DFT results

At the ωB97X-D3(BJ) level, the gas-phase protolysis Cu(dmap)2 + CH3OH → Cu(CH3O)(dmap) + Hdmap (Hdmap: 1-dimethylamino-2-propanol, dmap: 1-dimethylamino-2-propoxide) shows a Cu-O distance (new bond in the first product) of 1.79 Å, a Cu-O Mayer bond order (new bond in the first product) of 0.91, a Hirshfeld charge on the Cu in the first product of 0.61 e, a H-O distance (new bond in the second product) of 0.97 Å and a H-O Mayer bond order (new bond in the second product) of 0.96.
At the DFT-r2SCAN level, layered hexagonal (held flat) GaN with Be on 25% of the cation sites and Zr on 25% of the cation sites (stress-free, one quasi-random Ga24Be12Zr12N48 cell) (remark: the same calculation in HSE06 missed its lab check) shows a calculated band gap (counting any defect levels) of 1.33 eV.